Computed values

- amorphous SiO$_{2}$ surface at a coverage of 4.1 OH per nm², Si atom (in C4H12NSi; bonded to N and 2 C, and to O of the surface) of the adsorbed product of the step O-H* + SiMe2(NMe2)2 → O-SiMe2(NMe2)* + HNMe2, adsorption density 0.69 nm⁻²: HSE06 ΔSCF on r²SCAN+rVV10 geometries (remark: not checked against measurements; one small patch, and a learned potential made the glass; the surface is metastable, as it has a lower form; the product may have lower forms) Si 2p3/2 core-level shift (CLS) referenced to Si with 2 N and 2 C bonded neighbours in an isolated SiMe2(NMe2)2 molecule 1.21 eV